crystal & space group & case & method & surface energy [J m-2] \\
\hline
Ca3Sn2GeTe6 & P-3m1 & (01-14) surface & r²SCAN+rVV10 & 0.40 \\